Calculated properties

| formula | symmetry | theory | result | observed |
|---|---|---|---|---|
| WZnB | Cmcm | r²SCAN | density 12.35 g/cm³; energy above competing phases 150 meV/atom; cohesive energy 5.31 eV/atom; states at Fermi level 0.31 per eV per atom | - |
| Na3Sr2SbO6 | Fddd | r²SCAN | density 4.64 g/cm³; energy above competing phases 8 meV/atom; cohesive energy 4.41 eV/atom | - |
| LaAsO4 (lanthanum arsenate) | I41/a | r²SCAN | density 5.77 g/cm³; energy above competing phases 8 meV/atom; cohesive energy 5.63 eV/atom | - |
| α-sodium metavanadate | - | r²SCAN | density 2.92 g/cm³; energy above competing phases -45 meV/atom; cohesive energy 5.36 eV/atom | density 2.91 g/cm³ (α, monoclinic, single crystal, directly measured) |
| La2CoHfO6 | C2/m | r2SCAN+U | density 7.66 g/cm³; energy above competing phases 22 meV/atom | - |
| TaWSe4 | P-3m1 | rVV10 | density 8.52 g/cm³; energy above competing phases 26 meV/atom; states at Fermi level 0.30 per eV per atom | W0.50Ta0.50Se2 (alloy, CdCl2 type, R-3m): density 8.999 g/cm³ (powder, X-ray density) |
| CaZnSi | P63/mmc | r²SCAN | density 3.51 g/cm³; energy above competing phases -53 meV/atom; cohesive energy 3.27 eV/atom; states at Fermi level 0.14 per eV per atom | - |
| ordered Hg0.8Cd0.2Te | P21 | r2SCAN+rVV10 | density 6.69 g/cm³; energy above competing phases 45 meV/atom; cohesive energy 1.87 eV/atom | - |
| K2Zn3H8 | Pc | r²SCAN | density 2.47 g/cm³; energy above competing phases 21 meV/atom; cohesive energy 2.07 eV/atom | - |
| HfSb2 (hafnium diantimonide) | I4/mcm | r2SCAN+rVV10 | density 9.91 g/cm³; energy above competing phases 7 meV/atom; cohesive energy 4.58 eV/atom; states at Fermi level 0.14 per eV per atom | - |
| ilmenite-type magnesium titanate | - | r²SCAN | density 3.90 g/cm³; energy above competing phases -20 meV/atom; cohesive energy 6.22 eV/atom | density 3.85 g/cm³ |
| Fe7Co16BeSn7P | I4mm | r²SCAN | density 8.95 g/cm³; energy above competing phases 99 meV/atom; cohesive energy 4.38 eV/atom; states at Fermi level 0.16 per eV per atom | - |
| Na3ScF6 | Ia-3 | r2SCAN+rVV10 | density 2.79 g/cm³; energy above competing phases 10 meV/atom; cohesive energy 4.83 eV/atom | Na3ScF6 (β, P21/c): density 2.87 g/cm³ (X-ray density, X-ray diffraction) |
| TiCo7Ga16 | I4/mmm | r²SCAN | density 7.11 g/cm³; energy above competing phases 46 meV/atom; cohesive energy 3.66 eV/atom; states at Fermi level 0.43 per eV per atom | - |
| Li4MgIn2GeTe4S4 | P-42m | r²SCAN | density 3.90 g/cm³; energy above competing phases 73 meV/atom; cohesive energy 3.27 eV/atom | - |
| Mg3SiSe | R-3m | r2SCAN+rVV10 | density 2.64 g/cm³; energy above competing phases 55 meV/atom; cohesive energy 3.25 eV/atom | - |
| K3Ga7Ge3 | P4/nmm | r2SCAN+rVV10 | density 4.75 g/cm³; energy above competing phases 27 meV/atom; cohesive energy 2.99 eV/atom; states at Fermi level 0.25 per eV per atom | - |
| Ba4W3TeO16 | P-4 | r²SCAN | density 6.08 g/cm³; energy above competing phases 14 meV/atom; cohesive energy 5.95 eV/atom | - |
| Ag2Ga3As4 | P-4m2 | r²SCAN | density 6.07 g/cm³; cohesive energy 3.03 eV/atom; states at Fermi level 0.145 per eV per atom | - |
| Pr2Ru3Ge5 | P4/mnc | r²SCAN | density 8.67 g/cm³; energy above competing phases -5 meV/atom; states at Fermi level 0.31 per eV per atom | - |
| MgMo3N4 | P63mc | GGA-PBEsol | density 7.70 g/cm³; energy above competing phases 228 meV/atom; states at Fermi level 0.37 per eV per atom | - |
| CeThO4 | I41/amd | r2SCAN+rVV10 | density 8.67 g/cm³; energy above competing phases 8 meV/atom; cohesive energy 7.68 eV/atom | - |
| Nb6Pd16Al7 | Fm-3m | LDA | density 9.50 g/cm³; energy above competing phases 120 meV/atom; states at Fermi level 0.87 per eV per atom | - |
| Ba24CuSb7(BO3)8 | P-3m1 | HSEsol | density 5.09 g/cm³ | - |
| Hf2ZnBi2 | I4/mmm | r2SCAN+rVV10 | density 11.64 g/cm³; cohesive energy 4.17 eV/atom; states at Fermi level 0.564 per eV per atom | - |
| Ni3InSbS2 | R-3m | r²SCAN | density 6.99 g/cm³; energy above competing phases 67 meV/atom; cohesive energy 3.93 eV/atom; states at Fermi level 0.59 per eV per atom | - |
| Sc3PtCuAgSn2Sb | P3m1 | r²SCAN | density 7.45 g/cm³; cohesive energy 4.52 eV/atom | - |
| CaZr3ON3 | Pm-3m | r²SCAN | density 6.24 g/cm³; cohesive energy 6.49 eV/atom; states at Fermi level 0.254 per eV per atom | - |
| Ni8AuSn4Te8 | P63/mmc | r²SCAN | density 8.10 g/cm³; energy above competing phases 24 meV/atom; cohesive energy 3.63 eV/atom; states at Fermi level 0.59 per eV per atom | - |
| Cs2GaNbSe5 | C2 | r2SCAN+rVV10 | density 4.80 g/cm³; energy above competing phases 20 meV/atom; cohesive energy 3.92 eV/atom | - |
| ScTi2N3 | P4/nmm | r²SCAN | density 5.02 g/cm³; energy above competing phases 25 meV/atom; cohesive energy 6.63 eV/atom; states at Fermi level 0.37 per eV per atom | - |
| CdGeSe2 | Pnma | r²SCAN | density 5.29 g/cm³; cohesive energy 2.92 eV/atom | - |